KYbF3 [Pm-3m, No. 221] by r2SCAN => volume 18.4 Å³ per atom
Ni3Cr2O8 [R-3m, No. 166] by r²SCAN+U => volume 10.5 Å³ per atom